Crystal  Case  Method  Remark  Increase in IIR per cell, reported as one line of the same peak amplitude [km/mol]
bare α-quartz SiO2(0001), closed by siloxane bridges  gain peak (mostly the antisymmetric deformation of CH3 bonded to C) in the infrared difference spectrum (after less before, reacting groups only, field normal to the surface, 20 cm-1 line width) of the step Hf(NEtMe)4 → Hf(NEtMe)3* + NEtMe*, computational cell 1.4 nm² in area  r2SCAN+rVV10  not checked against measurements; the product may have lower forms  15
silicon (100)-(2×1) surface with one NH2 group and one hydrogen atom per dimer and the groups lined up on one side of the row  gain peak (mostly the antisymmetric N-H stretch of NH2 bonded to Si) in the infrared difference spectrum (after less before, reacting groups only, field normal to the surface, 20 cm-1 line width) of the step N-H* + MoO2Cl2 → N-MoO2Cl* + HCl, computational cell 1.2 nm² in area  r2SCAN+rVV10  not checked against measurements; this method's intensities are noisy on Si and Ge, and weak ones by twofold or more; the product may have lower forms  2.3